Simulation summary

- Li4Si2Se3S3 in #1: DFT-HSE06 (remark: doubtful: it includes the strain energy of another functional's geometry) excess enthalpy over a mechanical mixture of Cmc21 Li2SiS3 and Cmc21 Li2SiSe3 7.126 meV per atom